Q: What does r²SCAN+SOC give for a neutral Pt-on-S antisite (site 1 of 4) in a sheet of SnPt3S8 (36-atom cell, from the pure elements) (remark: doubtful: it includes the strain energy of another functional's geometry)?
A: The defect formation enthalpy ΔHf is 2.26 eV.

Q: What does r²SCAN+SOC give for a neutral Sn vacancy (next to 4 S and 2 Te) in HfSnS2Te2 (space group Cm) (36-atom cell, from the pure elements) (remark: doubtful: it includes the strain energy of another functional's geometry)?
A: The defect formation enthalpy ΔHf is 1.85 eV.

Task: estimate the PBEsol result for a neutral vanadium-on-Ni antisite defect (site 3 of 3) in V3Ni5 (space group Pbam) (32-site supercell, μ_Ni at the Ni-rich limit).
Answer: defect formation enthalpy ΔHf 1.30 eV

Q: What does LDA give for neutral F at an interstitial site in Al8PAs3Sb4 (space group C2) (32-atom simulation cell, with respect to the elemental phases) (remark: doubtful: it includes the strain energy of another functional's geometry)?
A: The defect formation enthalpy ΔHf is -3.26 eV.

Q: What does HSE06 give for a neutral O-site vacancy in BaPdSbO6 (space group P312) (27-atom simulation cell, with respect to the elemental phases) (remark: doubtful: it includes the strain energy of another functional's geometry)?
A: The defect formation enthalpy ΔHf is -1.15 eV.

Task: estimate the r2SCAN result for a neutral Si vacancy (site 3 of 6) in Sn2Si6C7Ge (space group Cm) (32-atom cell, from the pure elements) (remark: doubtful: the cell, or its vacuum, may be too small for this result).
Answer: defect formation enthalpy ΔHf 4.43 eV

Q: What does PBEsol give for a neutral La-on-Ca antisite defect in Ca2LaFeO6 (space group R-3) (40-atom simulation cell, with respect to the elemental phases) (remark: not the ground state)?
A: The defect formation enthalpy ΔHf is -2.34 eV.

Q: What does HSE06 give for a neutral Sc-on-In antisite (site 1 of 2) in ScInGaN3 (space group C2) (36-atom cell, from the pure elements) (remark: doubtful: it includes the strain energy of another functional's geometry)?
A: The defect formation enthalpy ΔHf is -4.68 eV.

Task: estimate the r2SCAN result for a neutral Sn self-interstitial in Sr2Pt4Ga3Sn (space group P-4m2) (30-atom simulation cell, with respect to the elemental phases) (remark: doubtful: a label or description may not fit the structure that was computed).
Answer: defect formation enthalpy ΔHf 1.86 eV

Task: estimate the PBEsol result for a neutral Pt-site vacancy (site 3 of 3) in Y2Pt4InGa3 (space group P-4m2) (30-atom simulation cell, with respect to the elemental phases).
Answer: defect formation enthalpy ΔHf 1.75 eV

Task: estimate the SevenNet-l3i5 (machine-learned potential) result for neutral O at an interstitial site in Nb3Pd2 (space group I4/mmm) (25-site supercell, μ_Pd at the Pd-rich limit).
Answer: defect formation enthalpy ΔHf -0.95 eV

Task: estimate the r²SCAN+SOC result for a neutral Ru-site vacancy in BaRuIn3 (space group Pm-3m) (40-atom simulation cell, with respect to the elemental phases) (remark: doubtful: it includes the strain energy of another functional's geometry).
Answer: defect formation enthalpy ΔHf 0.40 eV

Q: What does r²SCAN+SOC give for a neutral P-site vacancy in Y2Rh5P2 (space group P4/mmm) (36-atom simulation cell, with respect to the elemental phases)?
A: The defect formation enthalpy ΔHf is 3.90 eV.

Q: What does HSE06 give for a neutral Pd-on-Bi antisite defect (4-fold site) in Sr2Pd4GeBi3 (space group P-4m2) (30-atom simulation cell, with respect to the elemental phases) (remark: doubtful: it includes the strain energy of another functional's geometry)?
A: The defect formation enthalpy ΔHf is 0.44 eV.

Task: estimate the HSE06 result for a neutral As-on-Ga antisite defect (site 2 of 7) in Ga7P2As4Sb (space group Cm) (42-atom simulation cell, with respect to the elemental phases) (remark: doubtful: it includes the strain energy of another functional's geometry).
Answer: defect formation enthalpy ΔHf 2.50 eV

Task: estimate the vdW-DF-C09 result for a neutral Sr interstitial in SrAu2ZnGa (space group I-4m2) (25-atom cell, from the pure elements) (remark: doubtful: it includes the strain energy of another functional's geometry).
Answer: defect formation enthalpy ΔHf 1.33 eV